We ran optB88-vdW on cubic PbTiO3 [#221] (on the lattice of PbZrO3) and found that its Voigt–Reuss–Hill shear modulus is 53.06 GPa, its Hill Young's modulus E_H is 130.4 GPa, its c11 is 119.0 GPa, its c12 is 60.71 GPa and its c44 is 79.15 GPa. Experiment gives unstrained PbTiO3 (P4mm) a Young's modulus of 81 GPa (298 K). Experiment gives unstrained PbTiO3 (cubic paraelectric, Pm-3m) a C11 of 234 GPa (783 K) and a C44 of 62 GPa (783 K).
We ran PET-OMAD-S (machine-learned potential) on Pb6Zn2S3Se5 [Pm] and found that its lowest zone-center optical phonon frequency (negative if imaginary) is 28.10 cm⁻¹.
We ran MACE-MPA-0 (machine-learned potential) on hexagonal TaCo6Ge6 [#191] (-1% uniaxial strain along [1-100]) and found that its mean atomic volume is 13.0 Å³/atom.
We ran GFN1-xTB (tight binding) on B2PN [P-4m2] and found that its calculated VBM–CBM gap is 2.77 eV.
When Zn2GaAl3O8 [Cm] is calculated with HSE06@PBE, the calculated minimum direct energy gap is 4.069 eV.
When In4P2AsSb [Pm] (-0.75% uniaxial strain along [001]) is calculated with DFT-r2SCAN, the a is 7.492 Å, the b is 4.335 Å, the c lattice constant is 7.457 Å, the crystal density is 5.208 g/cm³, the ⟨d_NN⟩ is 2.601 Å and the shortest As–X distance (X in the first shell) is 2.616 Å.
We ran DFT-PBEsol on trigonal GeSiC [#156] and found that its mean atomic volume is 15.8 Å³/atom.
When tetragonal PbSnF2Cl2 [#99] is calculated with DFT-PBE, the m_e* is 0.45 m_0.